First-principles data

Bi(0001) on SrO-terminated SrTiO3(001); r2SCAN+rVV10 with HSE06 band edges; Schottky barrier Φn: 2.18 eV
Si(110) covered by LaGa2; r2SCAN; interface energy: 0.71 J m-2
hexagonal SrAs(10-10) covered by orthorhombic Cr3C2(101); r2SCAN+rVV10 (remark: this method failed a lab check: work of separation); work of separation: 2.04 J m-2
ZnO(0001) covered by PtSn; r2SCAN; interface energy: 1.31 J m-2
cubic Na(100) covered by tetragonal TiAlN2(001) [rock salt (100)]; r2SCAN+rVV10; work of separation: 0.57 J m-2; shortest distance across the interface: 2.68 Å; contact potential difference Φ(TiAlN2) − Φ(Na): -0.97 eV
cubic Al(100) covered by cubic MgAl2O4(100); r2SCAN+rVV10 (remark: this method missed its lab check); film material's bulk static relative permittivity normal to the interface: 7.88; high-frequency relative permittivity ε∞ of the film's bulk crystal along the interface normal: 2.94
bilayer CaMgP2Se6; r2SCAN+rVV10 (remark: this method failed a lab check: work of separation); work of separation: 0.222 J m-2
YIr2 on CdTe(110); r2SCAN with HSE06 band edges (remark: this method failed its lab check); Schottky barrier Φn: -0.01 eV; Schottky barrier Φp: 1.25 eV
Pnma TiSi(001) on Pm-3m RbAu(110); r2SCAN+rVV10; shortest distance across the interface: 2.58 Å; interface dipole (ID): 1.59 eV
Co(0001) on β-gallia-type Ga2O3(010); r2SCAN+rVV10 (remark: this method failed a lab check: a work of adhesion's change between two substrates); work of separation: 2.16 J m-2; Wad (capped at 2γ_metal): 2.16 J m-2; contact angle: 99 degrees
NbSe2/1L α-In2Se3 (tetrahedral In down); r2SCAN+rVV10 with HSE06 band edges (remark: this method failed a lab check: a barrier's change between two contacts, against spectra); Schottky barrier Φn: 1.312 eV; Schottky barrier Φp: 0.226 eV
1T-TaS2/1L TiS3; r2SCAN+rVV10 with HSE06 band edges (remark: this method failed a lab check: a barrier's change between two contacts, against spectra); Schottky barrier Φn: 0.59 eV; Schottky barrier Φp: 0.526 eV
largely disordered SrW gate electrode on a-HfO2; r2SCAN (remark: a learned potential made the glass); vacuum work function of the electrode cleaved from the insulator: 2.761 eV; unrelaxed work of separation: 3.271 J m-2
F-43m BeS(110) on F-43m BAs(110); r2SCAN+rVV10 with HSE06 band edges (remark: this method missed its lab check); electron barrier from BAs into BeS: -0.26 eV
In3Re gate electrode on a-SiO2; r2SCAN with HSE06 band edges (remark: a learned potential made the glass; doubtful); Schottky barrier Φp: 5.133 eV
Fe(110) on tetragonal zirconia-type HfO2(101); r2SCAN+rVV10 with HSE06 band edges; Schottky barrier Φn: 2.31 eV